Computed values

Within MACE-MPA-0 (machine-learned potential), Mn₂Sr₃O₅Br₂ (I4/mmm) (remark: doubtful: it relaxed to a cell whose proportions differ from the given one's by over 8%) is found to have a lowest optical-branch frequency at the BZ center (negative for an imaginary mode) of 41.17 1/cm. Al₅GaP₃As₃ (P3m1) was studied in PET-OMat-S (machine-learned potential), where its lowest optical-branch frequency at the BZ center (negative for an imaginary mode) equals 48.84 1/cm. rock-salt SrTe (under biaxial strain of -1.6% in the (001) plane) was studied in DFT (PBE), where its lowest optical-branch frequency at the BZ center (negative for an imaginary mode) equals 102.4 1/cm. Within SevenNet-0 (machine-learned potential), NiPtPd₂Si₄ (Pm) is found to have a lowest optical-branch frequency at the BZ center (negative for an imaginary mode) of 63.95 1/cm. ordered MoSSe₀.₅Te₀.₅ (P3m1) (under uniaxial strain of -1% in the [0001] direction) was studied in PBE+D3(BJ), where its lowest optical-branch frequency at the BZ center (negative for an imaginary mode) equals 35.93 1/cm. Within r2SCAN meta-GGA, ordered Ta₀.₅Nb₀.₅C (P4/mmm) (under uniaxial strain of +1.5% in the [110] direction, other dimensions fixed) is found to have a lowest optical-branch frequency at the BZ center (negative for an imaginary mode) of 170.0 1/cm. GaNaF₄ (I-4m2) was studied in PET-MAD-S 1.6 (machine-learned potential), where its lowest optical-branch frequency at the BZ center (negative for an imaginary mode) equals -106.0 1/cm. InLaGe (P-6m2) was studied in PET-OMat-S (machine-learned potential), where its lowest optical-branch frequency at the BZ center (negative for an imaginary mode) equals -56.71 1/cm. Mo3WSi8 (Immm) was studied in MACE-MPA-0 (machine-learned potential), where its lowest optical-branch frequency at the BZ center (negative for an imaginary mode) equals 138.6 1/cm. Sn₂KCl₅ (I4/mcm) (under an applied pressure of 4 GPa) was studied in DFT (PBE), where its lowest optical-branch frequency at the BZ center (negative for an imaginary mode) equals 48.47 1/cm, its one-third of the trace of the high-frequency dielectric tensor equals 4.858 and its polarization-averaged long-wavelength refractive index equals 2.204. AlGaInP₃ (Cm) was studied in SevenNet-0 (machine-learned potential), where its lowest optical-branch frequency at the BZ center (negative for an imaginary mode) equals 80.47 1/cm. BiKO₃ (R-3c) was studied in SevenNet-l3i5 (machine-learned potential), where its lowest optical-branch frequency at the BZ center (negative for an imaginary mode) equals 42.75 1/cm. ordered Sn₀.₅Si₀.₅O₂ (Cmmm) (under biaxial strain of +1% in the (010) plane) was studied in SevenNet-l3i5 (machine-learned potential), where its lowest optical-branch frequency at the BZ center (negative for an imaginary mode) equals 161.4 1/cm. Within PBE+D3(BJ), ordered SnS₁.₅Se₀.₅ (Cm) is found to have a lowest optical-branch frequency at the BZ center (negative for an imaginary mode) of 64.96 1/cm. Within GFN1-xTB (tight binding), TaW2ZrS8 (Pmm2) is found to have a lowest optical-branch frequency at the BZ center (negative for an imaginary mode) of 20.15 1/cm. WMoSe4 (Pmma) was studied in PBE+D3(BJ), where its lowest optical-branch frequency at the BZ center (negative for an imaginary mode) equals 28.00 1/cm. Cu₂Mg (Fd-3m) was studied in r2SCAN meta-GGA, where its lowest optical-branch frequency at the BZ center (negative for an imaginary mode) equals 113.9 1/cm. Within SevenNet-0 (machine-learned potential), TaYO₄ (P2₁/c) is found to have a lowest optical-branch frequency at the BZ center (negative for an imaginary mode) of 50.68 1/cm. Within DFT (PBE), C40 CrSi₂ (under uniaxial strain of +2.4% in the [0001] direction, other dimensions fixed) is found to have a lowest optical-branch frequency at the BZ center (negative for an imaginary mode) of 200.2 1/cm. Within PET-OMat-S (machine-learned potential), hexagonal WC (P-6m2) (+1% biaxial strain in the (0001) plane) is found to have a lowest optical-branch frequency at the BZ center (negative for an imaginary mode) of 553.2 1/cm. ordered Cd₀.₅Zn₀.₅S (P3m1) (under uniaxial strain of -1.2% in the [0001] direction) was studied in DFT (PBEsol), where its lowest optical-branch frequency at the BZ center (negative for an imaginary mode) equals 52.86 1/cm. Y₃C₂Br (P-3m1) was studied in optB88-vdW, where its lowest optical-branch frequency at the BZ center (negative for an imaginary mode) equals -52.39 1/cm. Within DFT (PBE), a 2D sheet of TaS₂ (in-plane ε_xx = ε_yy = -2%) is found to have a lowest optical-branch frequency at the BZ center (negative for an imaginary mode) of 227.0 1/cm. Within DFT-LDA, trigonal Te is found to have a lowest optical-branch frequency at the BZ center (negative for an imaginary mode) of 81.25 1/cm.